{"compound": "nickel selenide (NiSe)", "space_group": "P6_3/mmc", "method": "r²SCAN linear response, Monte Carlo", "linear-response Néel temperature TN [K]": 590}